Computed values

crystal & space group & case & functional & remark & substitution energy [eV] \\
\hline
MgCu2Zn10 & No. 2 & platinum substitutional on copper (Pt_Cu) (site 2 of 2), substituted fraction x = 1/4 & BEEF-vdW & doubtful: it includes the strain energy of another functional's geometry & -1.17 \\
Ta5NbC3 & No. 156 & tungsten substitutional on tantalum (W_Ta) (site 4 of 5), substituted fraction x = 1/20 & r2SCAN+SOC & doubtful: it includes the strain energy of another functional's geometry & 0.98 \\
Ga5Al3Te3Se5 & No. 156 & bismuth substitutional on selenium (Bi_Se) (site 5 of 5), substituted fraction x = 1/15 & MS0 & doubtful: it includes the strain energy of another functional's geometry & 2.06 \\
Y3O & No. 167 & chlorine substitutional on oxygen (Cl_O), substituted fraction x = 1/8 & r²SCAN & doubtful: two programs disagree under PBEsol & 3.15 \\
Mg3Cd3Se5Te & No. 156 & arsenic substitutional on selenium (As_Se) (site 5 of 5), substituted fraction x = 1/20 & PBEsol & - & 2.77 \\
K2ScRuO6 & No. 225 & barium substitutional on potassium (Ba_K), substituted fraction x = 1/8 & r²SCAN & doubtful & -4.15 \\
HfNiAuAl & No. 164 & scandium substitutional on hafnium (Sc_Hf), substituted fraction x = 1/8 & r2SCAN+SOC & - & -0.46 \\
silver gallium diselenide (AgGaSe2) & No. 115 & cadmium substitutional on gallium (Cd_Ga), substituted fraction x = 1/8 & HSE06 & doubtful: it includes the strain energy of another functional's geometry & 0.99 \\
MgSnZn2O4 & Cm & Au substituting for Zn (site 2 of 2), 1 in 8 & PBEsol & - & 2.41 \\
BaLaAuTe3 & No. 63 & cobalt substitutional on gold (Co_Au), substituted fraction x = 1/6 & MACE-MPA-0 (machine-learned potential) & - & 0.96 \\
Ta3NbCo8 & No. 115 & molybdenum substitutional on tantalum (Mo_Ta) (next to 12 Co and 4 Ta), substituted fraction x = 1/6 & r²SCAN & - & 0.36 \\
MgAgCuIn & No. 216 & gallium substitutional on indium (Ga_In), substituted fraction x = 1/8 & TM & doubtful: it includes the strain energy of another functional's geometry & -0.08 \\
chalcopyrite copper indium selenide & - & cobalt substitutional on indium (Co_In), substituted fraction x = 1/10 & PBEsol & - & 1.43 \\
TaNb2WS8 & R3m & Cl substituting for S (site 5 of 8), 1 in 24 & rVV10 & - & -0.53 \\
Mg2Cd5STe6 & No. 8 & selenium substitutional on tellurium (Se_Te) (site 5 of 6), substituted fraction x = 1/12 & MS1 & doubtful: it includes the strain energy of another functional's geometry & -0.38 \\
SrPb2Ti3O9 & No. 6 & tin substitutional on titanium (Sn_Ti) (site 2 of 3), substituted fraction x = 1/6 & HSE06 & doubtful: it includes the strain energy of another functional's geometry & 5.21 \\
Zr2InC & No. 166 & tin substitutional on indium (Sn_In), substituted fraction x = 1/7 & r²SCAN & - & -0.30 \\
InGa4P3As2 & No. 119 & selenium substitutional on arsenic (Se_As), substituted fraction x = 1/6 & WC & doubtful: it includes the strain energy of another functional's geometry & 0.32 \\
SrCuO2 & No. 63 & zirconium substitutional on copper (Zr_Cu), substituted fraction x = 1/8 & HSE06 & doubtful: the cells may differ in a second way, such as a distortion that only some of them made, so their differences needn't come from the stated change & -6.03 \\
InAl5P4Sb2 & P3m1 & Te substituting for Sb (next to 1 Al and 3 In), 1 in 6 & MS-B86bl & doubtful: it includes the strain energy of another functional's geometry & 0.03 \\
Ta3Cr8Ga & P3m1 & Fe substituting for Cr (site 2 of 4), 1 in 24 & r2SCAN-L & doubtful: it includes the strain energy of another functional's geometry & -0.20 \\
Mg2Cu3Ga & P63/mmc & Hg substituting for Ga, 1 in 6 & SG4 & doubtful: it includes the strain energy of another functional's geometry & 0.81 \\
CdHg2ZnS4 & No. 156 & bismuth substitutional on cadmium (Bi_Cd), substituted fraction x = 1/4 & PBEsol & - & 2.05 \\
InAl5As2Sb4 & No. 156 & silicon substitutional on antimony (Si_Sb) (site 3 of 4), substituted fraction x = 1/12 & PBEsol & doubtful & 0.80 \\
YScCS & R3m & Si substituting for C, 1 in 13 & optB86b-vdW & doubtful: it includes the strain energy of another functional's geometry & 1.09 \\
Hf2Ti2SnS10 & - & tellurium substitutional on sulfur (Te_S) (next to 1 Sn and 2 Ti) in a sheet, substituted fraction x = 1/30 & r²SCAN & - & 0.90 \\
YGaAl2 & No. 123 & lead substitutional on aluminum (Pb_Al), substituted fraction x = 1/16 & r2SCAN+SOC & doubtful: it includes the strain energy of another functional's geometry & 0.53 \\
cesium magnesium triiodide (CsMgI3) & No. 194 & bromine substitutional on iodine (Br_I), substituted fraction x = 1/18 & PBEsol & - & -0.53 \\
YB6 & Pm-3m & Sn substituting for Y, 1 in 8 & PBEsol & - & 4.43 \\
Y5Hf3As8 & R-3m & P substituting for As (next to 3 Hf and 3 Y), 1 in 16 & TM & doubtful: it includes the strain energy of another functional's geometry & -0.26 \\
Hf6ZrN7 & C2/m & O substituting for N (site 3 of 4), 1 in 21 & HSE06 & - & -0.86 \\
Ta3Al2C & No. 213 & chlorine substitutional on carbon (Cl_C), substituted fraction x = 1/4 & r²SCAN & - & 3.17 \\